{"formula": "Hf2TiSiO8", "sg": "I-4m2", "xc": "DFT (PBEsol)", "lattice constant a [Å]": 6.652, "lattice parameter c [Å]": 6.147, "crystallographic density Dx [g cm⁻³]": 6.848, "mean NN distance [Å]": 1.780, "shortest Hf–neighbor distance in the first coordination shell [Å]": 2.063, "maximum distance from Hf to its first-shell neighbors [Å]": 2.328}
{"formula": "monoclinic AgLiNa6S4", "sg": "C2/m, monoclinic", "case": "biaxially strained by -1% in the (010) plane", "xc": "PET-OMat-S (machine-learned potential)", "volume per atom [Å^3/atom]": 23.3}